Computed values

MgIn5Ga in P4/mmm by r2SCAN → ⟨V<sub>Bader</sub>⟩(Mg) 8.6 Å^3, ⟨V<sub>Bader</sub>⟩(In) 28.6 Å^3, ⟨V<sub>Bader</sub>⟩(Ga) 22.0 Å^3
GeF<sub>3</sub> in P4<sub>2</sub>/mcm by r2SCAN → ⟨V<sub>Bader</sub>⟩(Ge) 9.9 Å^3, ⟨V<sub>Bader</sub>⟩(F) 12.7 Å^3
Li5Cr2N5 in P-1 by r2SCAN → ⟨V<sub>Bader</sub>⟩(Li) 3.1 Å^3, ⟨V<sub>Bader</sub>⟩(Cr) 8.4 Å^3, ⟨V<sub>Bader</sub>⟩(N) 17.0 Å^3
Bi<sub>4</sub>Zr in I-42m by r2SCAN+rVV10 → ⟨V<sub>Bader</sub>⟩(Zr) 16.6 Å^3, ⟨V<sub>Bader</sub>⟩(Bi) 33.5 Å^3
AlNi<sub>2</sub>Dy<sub>2</sub> in Immm by r2SCAN → ⟨V<sub>Bader</sub>⟩(Dy) 17.4 Å^3, ⟨V<sub>Bader</sub>⟩(Ni) 20.6 Å^3, ⟨V<sub>Bader</sub>⟩(Al) 15.8 Å^3
KCuP3O9 in P1 by r2SCAN+U → ⟨V<sub>Bader</sub>⟩(K) 19.8 Å^3, ⟨V<sub>Bader</sub>⟩(Cu) 8.7 Å^3, ⟨V<sub>Bader</sub>⟩(P) 3.0 Å^3, ⟨V<sub>Bader</sub>⟩(O) 16.4 Å^3
RhCoYGe<sub>2</sub> in I-4m2 by r2SCAN → ⟨V<sub>Bader</sub>⟩(Y) 15.4 Å^3, ⟨V<sub>Bader</sub>⟩(Co) 13.9 Å^3, ⟨V<sub>Bader</sub>⟩(Rh) 19.2 Å^3, ⟨V<sub>Bader</sub>⟩(Ge) 17.8 Å^3
AlMgScY in F-43m by r2SCAN → ⟨V<sub>Bader</sub>⟩(Y) 19.3 Å^3, ⟨V<sub>Bader</sub>⟩(Sc) 15.1 Å^3, ⟨V<sub>Bader</sub>⟩(Mg) 13.8 Å^3, ⟨V<sub>Bader</sub>⟩(Al) 43.2 Å^3
TaTi<sub>2</sub>K<sub>3</sub>O<sub>8</sub> in P-3m1 by r2SCAN → ⟨V<sub>Bader</sub>⟩(K) 18.9 Å^3, ⟨V<sub>Bader</sub>⟩(Ti) 8.4 Å^3, ⟨V<sub>Bader</sub>⟩(Ta) 9.0 Å^3, ⟨V<sub>Bader</sub>⟩(O) 16.8 Å^3
CoCuCl<sub>3</sub> in C2/m by r2SCAN+U+rVV10 → ⟨V<sub>Bader</sub>⟩(Cu) 14.6 Å^3, ⟨V<sub>Bader</sub>⟩(Co) 12.8 Å^3, ⟨V<sub>Bader</sub>⟩(Cl) 28.0 Å^3
ScSeO<sub>4</sub>H in P-1 by r2SCAN → ⟨V<sub>Bader</sub>⟩(Sc) 8.5 Å^3, ⟨V<sub>Bader</sub>⟩(H) 2.0 Å^3, ⟨V<sub>Bader</sub>⟩(Se) 17.3 Å^3, ⟨V<sub>Bader</sub>⟩(O) 15.1 Å^3
Hf<sub>2</sub>MgSc<sub>2</sub> in P-3m1 by r2SCAN → ⟨V<sub>Bader</sub>⟩(Sc) 17.4 Å^3, ⟨V<sub>Bader</sub>⟩(Mg) 27.8 Å^3, ⟨V<sub>Bader</sub>⟩(Hf) 27.0 Å^3
Th<sub>4</sub>CeO<sub>10</sub> in R-3m by r2SCAN → ⟨V<sub>Bader</sub>⟩(Ce) 15.3 Å^3, ⟨V<sub>Bader</sub>⟩(Th) 17.1 Å^3, ⟨V<sub>Bader</sub>⟩(O) 13.3 Å^3
CuLi<sub>8</sub>N<sub>3</sub> in C2/m by r2SCAN → ⟨V<sub>Bader</sub>⟩(Li) 3.5 Å^3, ⟨V<sub>Bader</sub>⟩(Cu) 22.5 Å^3, ⟨V<sub>Bader</sub>⟩(N) 26.1 Å^3
La2IrCuSn4 in Amm2 by r2SCAN → ⟨V<sub>Bader</sub>⟩(La) 24.3 Å^3, ⟨V<sub>Bader</sub>⟩(Ir) 25.9 Å^3, ⟨V<sub>Bader</sub>⟩(Cu) 17.3 Å^3, ⟨V<sub>Bader</sub>⟩(Sn) 26.7 Å^3
Sn<sub>4</sub>GaIn<sub>4</sub> in P2/m by r2SCAN → ⟨V<sub>Bader</sub>⟩(In) 25.3 Å^3, ⟨V<sub>Bader</sub>⟩(Ga) 21.7 Å^3, ⟨V<sub>Bader</sub>⟩(Sn) 28.0 Å^3
MoBiO<sub>4</sub> in Pnc2 by r2SCAN+U → ⟨V<sub>Bader</sub>⟩(Bi) 16.8 Å^3, ⟨V<sub>Bader</sub>⟩(Mo) 10.3 Å^3, ⟨V<sub>Bader</sub>⟩(O) 12.9 Å^3
AlPSe<sub>4</sub> in C2/c by r2SCAN+rVV10 → ⟨V<sub>Bader</sub>⟩(Al) 6.2 Å^3, ⟨V<sub>Bader</sub>⟩(P) 15.0 Å^3, ⟨V<sub>Bader</sub>⟩(Se) 36.7 Å^3
Y<sub>4</sub>N<sub>2</sub>Te<sub>3</sub> in Pnna by r2SCAN+rVV10 → ⟨V<sub>Bader</sub>⟩(Y) 15.8 Å^3, ⟨V<sub>Bader</sub>⟩(N) 18.3 Å^3, ⟨V<sub>Bader</sub>⟩(Te) 43.9 Å^3
USc<sub>2</sub>Tl<sub>2</sub>S<sub>6</sub> in C2/m by r2SCAN+rVV10 → ⟨V<sub>Bader</sub>⟩(Tl) 30.7 Å^3, ⟨V<sub>Bader</sub>⟩(Sc) 10.2 Å^3, ⟨V<sub>Bader</sub>⟩(U) 19.2 Å^3, ⟨V<sub>Bader</sub>⟩(S) 29.5 Å^3
MgP<sub>3</sub>O<sub>9</sub> in Cc by r2SCAN → ⟨V<sub>Bader</sub>⟩(Mg) 4.7 Å^3, ⟨V<sub>Bader</sub>⟩(P) 2.9 Å^3, ⟨V<sub>Bader</sub>⟩(O) 16.7 Å^3
ScNiBaSe<sub>3</sub> in P-1 by r2SCAN+rVV10 → ⟨V<sub>Bader</sub>⟩(Ba) 26.6 Å^3, ⟨V<sub>Bader</sub>⟩(Ni) 13.4 Å^3, ⟨V<sub>Bader</sub>⟩(Sc) 10.8 Å^3, ⟨V<sub>Bader</sub>⟩(Se) 32.1 Å^3
U<sub>2</sub>NaCs<sub>3</sub>Se<sub>6</sub> in C2/m by r2SCAN+rVV10 → ⟨V<sub>Bader</sub>⟩(Cs) 37.6 Å^3, ⟨V<sub>Bader</sub>⟩(Na) 10.1 Å^3, ⟨V<sub>Bader</sub>⟩(U) 21.2 Å^3, ⟨V<sub>Bader</sub>⟩(Se) 38.4 Å^3
SrRh4In2Ge4 in I-42m by r2SCAN → ⟨V<sub>Bader</sub>⟩(Sr) 18.2 Å^3, ⟨V<sub>Bader</sub>⟩(Rh) 19.4 Å^3, ⟨V<sub>Bader</sub>⟩(In) 20.2 Å^3, ⟨V<sub>Bader</sub>⟩(Ge) 18.2 Å^3